Formula  Symmetry  Functional  Result
Sc2TiIn3  Cmmm  r2SCAN meta-GGA  mean Bader atomic volume of scandium 13.6 Å³; mean Bader atomic volume of titanium 15.0 Å³; mean Bader atomic volume of indium 28.4 Å³
Sm2Zn17  P63/mmc  r2SCAN meta-GGA  mean Bader atomic volume of samarium 19.3 Å³; mean Bader atomic volume of zinc 15.2 Å³